[PBEsol at r2SCAN's lattice] hexagonal La2O3, hydrogen in an interstitial position complexed with aluminum replacing lanthanum, charge -1, Cs symmetry: mean distance from H to 3 La neighbours (for the defect's H, 70-site cell, one k-point) = 2.536 Å, mean distance from Al to 4 O neighbours (for the defect's Al, 70-site cell, one k-point) = 1.805 Å